Task: estimate the r2SCAN+rVV10 result for CsF3 (R-3m).
Answer: cell volume per atom 18 Å³ per atom

Q: What does r2SCAN+rVV10 give for Zn2NF (zinc nitride fluoride) (Pmc21, orthorhombic)?
A: The cell volume per atom is 13 Å³ per atom.

Q: What does isotropic Eliashberg theory in r2SCAN give for Ba2Pt (R-3m)?
A: The T_c obtained from the isotropic Eliashberg equations with the r²SCAN functional is 0.0 K.

Q: What does DFT-r2SCAN give for WB2O6 (Cm)?
A: The ρ is 3.72 g cm⁻³, the energy above the lowest-energy combination of other phases is 46 meV/atom and the E_coh is 6.55 eV atom⁻¹.

Q: What does DFT-r2SCAN give for Zr4P3Te (P63/mmc, hexagonal)?
A: The solar absorptance of a flat surface is 42 %, the −ε′/ε″ (633 nm) is 0.36, the optical reflectance for 633 nm light is 61 %, the 633 nm reflectivity contrast between light polarizations is 6 points and the intermediate principal plasma energy normalized to the largest is 1.

Q: What does DFT-r2SCAN give for TiCu2S4 (P-3m1, trigonal)?
A: The heat of formation is -0.8 eV atom⁻¹.

Task: estimate the DFT-r2SCAN result for Li4SCl2 (R-3m, rhombohedral).
Answer: ρ 1.69 g cm⁻³, energy above the lowest-energy combination of other phases 33 meV/atom and E_coh 3.49 eV atom⁻¹

Q: What does DFT-HSE06 give for CaCN2 (calcium cyanamide) (R-3m, rhombohedral)?
A: The calculated minimum direct energy gap is 5.67 eV.

Task: estimate the r2SCAN+rVV10 result for Rb2HfI6 (I4/m).
Answer: cell volume per atom 42 Å³ per atom

Task: estimate the phonons alone in PBEsol, at 300 K result for SnLi (I213, cubic).
Answer: electron mean free path at 300 K 6.6 nm

Q: What does DFT-HSE06 give for Na2SnO2 (sodium stannite) (P21/c, monoclinic)?
A: The calculated minimum direct energy gap is 2.97 eV.

Task: estimate the r2SCAN, static, by perturbation theory result for wurtzite magnesium telluride.
Answer: powder-averaged static SHG coefficient 5.25 pm/V and maximum co-polarised NLO coefficient d in the static limit 9.35 pm/V